With PBE, we obtain for neutral carbon in an interstitial position in Co3NiSi8 (space group I4/mmm) (24-site supercell) a largest shift of a host atom of 1.236 Å.
With r2SCAN, we obtain for the (10-11) surface of TiO (space group P-62m) (9.5 Å film) (remark: doubtful: it includes the strain energy of another functional's geometry) a surface energy of 1.7 J/m².